r2SCAN+rVV10 gives the reaction O-H* + (O)2Al(OiPr)* → (O)3Al* + iPrOH (later ligand exchange; following O-H* + AlMe2(OiPr) → O-AlMe(OiPr)* + CH4 and then O-H* + O-AlMe(OiPr)* → (O)2Al(OiPr)* + CH4; the grafted Al is bonded to two O and one OH of the surface) on hydroxyl-terminated α-Al<sub>2</sub>O<sub>3</sub>(0001), 15.3 bridging OH per nm² (1.37 nm² surface cell) (remark: not checked against measurements) an overall reaction energy, products separated of 1.90 eV, a surface reaction energy excluding product desorption of 0.41 eV and a desorption energy of the gas-phase product of 1.50 eV.
DD-PBE0 on HSE06 geometries gives B on C's site next to interstitial C in C [Fd-3m] (charge 0, spin 1/2, about Cs symmetry, nucleus: C with 3 C at 1.25 to 1.44 Å and 1 B at 1.89 Å, part of the defect, 1.25 Å from the atom with the most spin) a carbon-13 contact hyperfine coupling of -31.5 MHz, an axial component b of the carbon-13 hyperfine tensor (A∥ = a + 2b) of -5.59 MHz and a local spin population from Voronoi analysis of -0.015 electrons.
r2SCAN+rVV10//rev-vdW-DF2 predicts that Cu(hfac)(cod) adsorbed on Al-terminated θ-CuAl2(001) precovered with 21.9 Cu per nm² (1.83 nm² cell, cod: 1,5-cyclooctadiene, hfac: hexafluoroacetylacetonate) (remark: the same calculation in rev-vdW-DF2 missed its lab check on clean surfaces; the surface itself rearranges; the layer rearranges into a lower form than its reference; an adsorbed state may be short-lived; it may split as it lands; a bond is so stretched that an adsorbate may be little more than its pieces; the layer is metastable; the clean surface was searched harder than the layer) has a weakening of adsorption relative to the clean surface (positive if weaker) of 0.54 eV.
HSE06 on r2SCAN geometries gives an O atom (bonded to 3 Ga; 2.59 Å from the defect) at an O vacancy with one H 2.2 Å away (charge -1; as H on metal; the missing O was bonded to 3 Ga; the metals nearest to the vacant site are Ga at 1.5 Å, Ga at 1.6 Å, Ga at 2.2 Å, In at 3.2 Å and Ga at 3.4 Å) in amorphous In-Ga-O with In:Ga = 1:5 (remark: such values missed their lab check; a learned potential made the glass; metals trap two of the electrons, and in HSE06 such forms are almost never as stable as charge +1) a ¹⁷O NMR quadrupolar coupling parameter C_Q of 6.28 MHz.
ωB97M-V/SMD//B3LYP-D4 predicts that the breaking of the Zr-O bond in a cluster model of ZrO<sub>2</sub>, Zr(OH)<sub>3</sub>-OZr(OH)<sub>3</sub>, on reaction with HF<sub>2</sub>⁻ in the aqueous phase (extra explicit waters: 4, etchant: 1 M, path: new group binds to the metal first) (remark: this method missed its lab check; the change with temperature is unreliable; the metal has fewer neighbors than in many solids, so may react far more easily than its film; the metal may hold too few waters; ωB97M-V's barriers on metals are below measured ones; forms with a further bridge, which can be much lower, were left out) has a Gibbs free energy barrier at 80 °C (largest rise from the reactants or any preceding minimum) of 58.6 kJ/mol and a lg(k/s⁻¹) per bond from Eyring theory at 80 °C and c(etchant) = 1 mol/L of 4.2.
ωB97M-V/SMD//B3LYP-D4 gives oxidation of the Si-Si bond of SiH<sub>2</sub>(OH)-SiH<sub>3</sub> (Si cluster model) by peracetic acid(aq) with HF(aq) (3 extra explicit H2O, preassociated etchant at 1 mol/L, multistep oxidation) (remark: this method missed its lab check) a Gibbs free energy barrier at 25 °C (largest rise from the reactants or any preceding minimum) of 85.7 kJ/mol and a log₁₀(k<sub>TST</sub>/s⁻¹) per bond (25 °C, [preassociated etchant] = 1 M) of -2.2.
DFT-LDA predicts that polar orthorhombic (Pca21) HfO2 with La on 6.25% of the cation sites and compensating vacancies on 1.56% of the O sites, with the dopants filling adjacent cation planes in turn, normal to the polar phase's b axis (stress-free, Hf30La2O63 cell, uniform polarization reversal with the polar and spacer layers swapping roles) (remark: not checked against measurements) has an E<sub>reversed</sub> − E<sub>initial</sub> (dopants fixed in place) of 17.5 meV per formula unit and a half of the polarisation reversal 2P_s along the c-axis of 51.0 μC/cm².
r2SCAN+rVV10 gives a single Cu adatom on monolayer WS2 under 3% of biaxial tension (remark: this method missed its lab check on metal adatoms) an energy change on adsorbing an isolated atom on the surface (negative if bound) of -1.535 eV.
r²SCAN gives an In atom (with a share of the trapped electrons; neighbours O at 2.15, 2.22, 2.23 and 2.55 Å; nearest metal In at 3.05 Å; 1.82 Å from the defect) at an O vacancy with one H 4.3 Å away (charge -1; as H on metal; the missing O was bonded to 2 In and 1 Ga; the metals nearest to the vacant site are In at 1.8 Å, In at 2.0 Å, In at 2.2 Å, In at 2.3 Å and In at 3.8 Å) in amorphous In-Ga oxide (In:Ga = 2:1) (remark: not checked against measurements; a learned potential made the glass; it may ionize in a larger cell; metals trap two of the electrons, and in HSE06 such forms are almost never as stable as charge +1; without the cell's charged background, about 0.2 eV higher per unit of positive charge; with the core hole its sign may differ) an initial-state In 1s core-level binding energy shift relative to the In average in the defect-free film of 0.65 eV and an initial-state In 1s core-level binding energy shift relative to the same atom in the defect-free structure of 0.14 eV.
r²SCAN predicts that an O atom (bonded to 1 In and 2 Ga; 3.22 Å from the defect) at an O vacancy (charge +2; the missing O was bonded to 3 In and 1 Ga; nearest metals In at 2.4 Å, In at 2.5 Å, In at 2.5 Å, Ga at 2.5 Å and Ga at 3.2 Å) in a-In–Ga–Zn–O with cation ratio In:Ga:Zn = 1:4:1 (remark: not checked against measurements; a learned potential made the glass; includes a lasting rearrangement of the glass; without the cell's charged background, about 0.2 eV higher per unit of positive charge; with the core hole its sign may differ) has an initial-state O 1s core-level binding energy shift relative to the O average in the defect-free film of 0.03 eV and an initial-state O 1s core-level binding energy shift relative to the same atom in the defect-free structure of -0.20 eV.
a mean-field microkinetic model on r2SCAN+rVV10//rev-vdW-DF2 (worse than guessing on published processes) gives thermal ALD of rhodium on Rh(100) with [RhCl(CO)<sub>2</sub>]2 as the precursor and O<sub>2</sub> as the co-reactant (doses: 10 Pa for 2 s then 100 Pa for 10 s, with 5 s purges) (remark: this model missed its lab check; the model has no sink for the precursor's carbon, so any that stays limits growth; saturation is unsure, as dense layers rebuild the surface; no growth of Rh, with solid RhO2 favoured; that may be false, as this functional puts deposition too far uphill) a net Rh growth per cycle at 100 °C of 0.00 atoms/nm².
detailed balance with unit sticking on optB88-vdW//rev-vdW-DF2 predicts that Al(C<sub>2</sub>H<sub>5</sub>)<sub>2</sub>Cl(ads) on CoAl(110) with Al/Co termination (remark: the same calculation in rev-vdW-DF2 missed its lab check on binding energies) has a log10 of the rate constant for desorption in s⁻¹ at 200 °C of -0.8 and a log10 of the rate constant for desorption in s⁻¹ at 300 °C of 2.4.
G0W0@ωB97X-D3(BJ)//ωB97X-D3(BJ) gives gaseous ZrCl(NH2)2 (name: diamidochlorozirconium) (remark: not checked against measurements) an E<sub>B</sub> of occupied level 1 (numbered from the HOMO, degenerate levels grouped) of 6.5 eV, an E<sub>B</sub> of occupied level 2 (numbered from the HOMO, degenerate levels grouped) of 10.0 eV, an E<sub>B</sub> of occupied level 3 (numbered from the HOMO, degenerate levels grouped) of 10.2 eV, an E<sub>B</sub> of occupied level 4 (numbered from the HOMO, degenerate levels grouped) of 11.4 eV, an E<sub>B</sub> of occupied level 5 (numbered from the HOMO, degenerate levels grouped) of 12.1 eV and an E<sub>B</sub> of occupied level 6 (numbered from the HOMO, degenerate levels grouped) of 13.1 eV.
r2SCAN+rVV10 gives one H2 molecule in GeSe in non-crystalline form (at the bottleneck of one simulation cell, centered 2.4 Å from the nearest atom of the unperturbed glass, shortest guest–host contact H···Se 2.49 Å) (remark: a learned potential made the glass; the top is approximate, as no saddle converged) a diffusion jump length λ of 3.5 Å, a max. net displacement of a matrix atom in the diffusion jump of 0.4 Å, a single-jump E<sub>a</sub> from the less stable side (coarser settings) of 0.03 eV and a migration energy E<sub>m</sub> for that individual jump from its deeper side, computed with coarser settings of 0.30 eV.
r²SCAN predicts that an extra Rh atom in amorphous SnO2 (charge +3, mean over cells' lowest sites) (remark: this method missed its lab check; a learned potential made the glass; charge or spin leaves the guest in some cells) has a nearest-neighbor distance of Rh of 1.93 Å.
GGA-PBEsol predicts that the band of the symmetric C-H stretch of CH3 bonded to In (2 modes per cell) at the reacting site after the step O-SiMe3* + InMe3 → O-InMe2* + SiMe4 (earlier: SiMe3(NMe2) binds at O-H and loses NMe2 as HNMe2) on OH-terminated α-cristobalite SiO<sub>2</sub>(101) with 4.9 single Si-OH groups per nm² (cell area 1.6 nm²) (remark: not checked against measurements; another conformer than in r2SCAN+rVV10; the product may have lower forms; rough, from few k-points) has an IR intensity per cell summed over both in-plane directions of 8.9 km/mol.